Simulation summary

B4 zinc oxide, vanadium-for-zinc substitution, charge +1, spin 1, about C3v symmetry, nucleus: Zn with 4 O at 1.95 to 2.04 Å, 3.22 Å from the atom with the most spin, mean of 3 alike
functional: PBEsol on HSE06 geometries
remark: the isotropic part lacks core polarization
isotropic ⁶⁷Zn hyperfine coupling a: 5.09 MHz
axial ⁶⁷Zn hyperfine coupling b (A∥ = a + 2b): 0.19 MHz

IGZO (space group P2/m), Re_Ga defect, Ga and Zn ordered in rows, charge +2, spin 1, about Cs symmetry, nucleus: Zn with 4 O at 1.93 to 2.07 Å, 3.29 Å from the atom with the most spin, mean of 2 alike
functional: DD-PBE0 on HSE06 geometries
remark: the isotropic part lacks core polarization
isotropic ⁶⁷Zn hyperfine coupling a: 5.27 MHz
axial ⁶⁷Zn hyperfine coupling b (A∥ = a + 2b): 0.25 MHz